Simulation summary

With rev-vdW-DF2, we obtain for CO on the (211) surface of rhodium a smallest bond length between C of the adsorbate and Rh of the surface of 2.01 Å and an intra-adsorbate C–O bond length of 1.17 Å.